crystal & space group & case & method & remark & result \\
\hline
In$_{5}$Ga$_{2}$Sb$_{7}$ & F222 & Cd$_\text{In}$ (site 2 of 3), doped with 10% cadmium & r2SCAN & doubtful: the cells may differ in a second way, such as a distortion that only some of them made, so their differences needn't come from the stated change & DOS within ~0.4 eV of E$_{F}$ 0.393 states/eV per atom \\
PtCuAl4 & C2/m & - & r2SCAN & - & V/N 16.5 Å3/atom \\
La$_{4}$HfAs$_{5}$ & I4 & (100) face, film thickness 9.4 Å & HSE06 & - & work function 3.09 eV \\
SrRu$_{2}$SiP & I4mm & - & HSE06 & - & computed E$_{g}$ 0.00 eV \\
Rb4KI5 & I4/mmm & (110) surface, 14.5 Å film & LDA & - & conduction band minimum below the vacuum level 2.27 eV \\
Rb2ZrBr6 & Fm-3m & (111) surface, 12.3 Å film & HSE06 & - & ionization energy 7.16 eV \\
CeRuSn & C2/m & (010) face, film thickness 9.5 Å & PBEsol & - & DOS within ~0.2 eV of E$_{F}$ 1.276 states/eV per atom \\
LaLuO3 & Pnma & S substituting for O (4-fold site), 1 in 24 & HSE06 & - & a-axis lattice constant 5.975 Å; unit cell dimension b 8.659 Å; c lattice constant 5.844 Å; average distance from the dopant site to its 4 nearest neighbors 2.647 Å; change in average atomic volume 3.040 % \\
Ti3NTe & Cmcm & W substituting for Ti (site 2 of 2), 1 in 18 & PBEsol & - & substitutional energy 2.19 eV \\
Mn$_{3}$Ge & Fm$\bar{3}$m & - & PBEsol+DMFT & - & largest local d moment surviving at long times in the paramagnet 2.964 μ_B; largest unscreened (instantaneous) d-shell local moment 3.254 μ_B \\
CoSb2F12 & P-1 & sheet, 2 layers & GAM & - & maximum local spin moment 2.730 μ_B \\
CaIrO$_{3}$ & Cmcm & S$_\text{O}$ (4-fold site), 1 of 18 replaced & r2SCAN & - & substitutional energy 3.26 eV \\
ThIr$_{2}$Ge$_{2}$ & P4/nmm & neutral V$_\text{Ir}$ (5-fold site), simulation box of 40 atoms & r2SCAN+SOC & - & DOS within ~0.4 eV of E$_{F}$ 0.470 states/eV per atom \\
KZnP & P$\bar{6}$m2 & (11$\bar{2}$0) face, film thickness 8.1 Å & PBEsol & - & conduction band minimum below the vacuum level 2.36 eV \\
Al$_{3}$AsSb$_{2}$ & I$\bar{4}$m2 & neutral Sb$_\text{Al}$ (next to 2 As and 2 Sb), 54-site supercell, all Δμ = 0 relative to the elemental phases & r2SCAN & - & defect formation enthalpy ΔH$_{f}$ 2.11 eV \\
2H beta-CuCNS & - & Rh$_\text{Cu}$, doped with 12.5% rhodium & r2SCAN & doubtful: a missing or small moment may come from starting with too little spin, or none & a-axis lattice constant 3.757 Å; c lattice constant 11.00 Å; average distance from the dopant atom to the nearest neighboring atom 2.050 Å; change in average atomic volume -0.870 % \\